Simulation summary

| formula | space group | theory | Θ_D (elastic) [K] |
|---|---|---|---|
| monoclinic HgAg2GeO2Te2 | C2 | MACE-MPA-0 (machine-learned potential) | 156.4 |
| monoclinic SnPb2ZnSe2S2 | P21/m | PET-OMat-S (machine-learned potential) | 150.1 |
| monoclinic In5Pt | P21/m | PBEsol | 158.8 |
| tetragonal Al2PtCo | P4/mmm | PBEsol | 450.6 |
| orthorhombic Sn2Nb2ZrHf | Fmm2 | r2SCAN | 270.3 |
| orthorhombic CoNi6Ru5 | Immm | PET-OMat-S (machine-learned potential) | 455.1 |
| orthorhombic Ta2TiGe6 | C222 | PBEsol | 447.6 |
| orthorhombic Sn5Sc2Ge | Amm2 | PET-MAD-S 1.6 (machine-learned potential) | 210.3 |
| orthorhombic Pt3Al3Nb2 | Pmmn | r2SCAN | 355.0 |
| HfZr5Au2N2 | I4/mmm | PET-OMat-S (machine-learned potential) | 331.9 |
| hexagonal Zn2BeSTe2 | P63mc | SOGGA | 279.6 |
| monoclinic Au3CuV2 | Pm | PET-OMat-S (machine-learned potential) | 228.2 |